According to r²SCAN, Pd₂PtB (Pnma) (remark: −1.63 eV and −1.30 eV on other faces) has an adsorption energy of S by r2SCAN of -1.67 eV.